Computed values

formula & case & method & remark & thermodynamically stable charge state with E$_F$ at the valence band maximum of amorphous InGaZnO$_4$ [e] & thermodynamically stable charge state for E$_F$ at the a-InGaZnO$_4$ CBM [e] \\
\hline
N_O near the a-SiO$_2$/a-InGaZnO$_4$ interface & 3.0 Å into the amorphous InGaZnO4 from interface 1, at a site bonded to 1 Ga + 1 In + 2 Zn & r2SCAN & one site in one model; shallow levels aren't counted; includes a wider rearrangement of the stack; a more oxidized form may be more stable & 5 & -1 \\